monoclinic hafnia (space group P2_1/c, monoclinic), pair made of Sn on the Hf site and Lu on the Hf site, charge +1, spin 1, about C1 symmetry, nucleus: O with 3 Hf at 2.14 to 2.21 Å and 1 O at 2.26 Å, 4.52 Å from the atom with the most spin by DD-PBE0 on HSE06 geometries => Fermi contact hyperfine coupling a_iso of ¹⁷O -25.8 MHz, ¹⁷O anisotropic hfi parameter (A∥ − a)/2 -46.9 MHz, ¹⁷O quadrupolar coupling constant CQ -9.69 MHz, local spin population from Voronoi analysis 0.586 electrons
monoclinic ZrO2 (space group P21/c), Se on O's site, charge +1, spin 1/2, on the O site with 3 Zr at a mean 2.09 Å, about C1 symmetry, nucleus: O with 4 Zr at 2.18 to 2.28 Å, 2.85 Å from the atom with the most spin by PBEsol on HSE06 geometries (remark: this charge is never the stable one) => Fermi contact hyperfine coupling a_iso of ¹⁷O -20.1 MHz, ¹⁷O anisotropic hfi parameter (A∥ − a)/2 -9.20 MHz, ¹⁷O quadrupolar coupling constant CQ -0.68 MHz, local spin population from Voronoi analysis 0.066 electrons
theta-aluminum oxide, pair made of an Al monovacancy and N on the O site, charge -3, spin 1/2, on the Al site with 4 O at a mean 1.77 Å and the O site with 3 Al at a mean 1.83 Å, about Cs symmetry, nucleus: O with 4 Al at 1.80 to 2.03 Å, 2.46 Å from the atom with the most spin, mean of 2 alike by r2SCAN on HSE06 geometries (remark: in a test radical the isotropic part was over 25% off the all-electron value) => Fermi contact hyperfine coupling a_iso of ¹⁷O -17.7 MHz, ¹⁷O anisotropic hfi parameter (A∥ − a)/2 -5.58 MHz
cubic yttria (space group Ia-3, cubic), pair made of the O self-interstitial and an interstitial H atom, charge 0, spin 1/2, about C1 symmetry, nucleus: O with 4 Y at 2.25 to 2.30 Å, 2.77 Å from the atom with the most spin by DD-PBE0 on HSE06 geometries (remark: this charge is never the stable one) => Fermi contact hyperfine coupling a_iso of ¹⁷O -6.94 MHz, ¹⁷O anisotropic hfi parameter (A∥ − a)/2 -5.46 MHz, ¹⁷O quadrupolar coupling constant CQ -0.82 MHz, local spin population from Voronoi analysis 0.030 electrons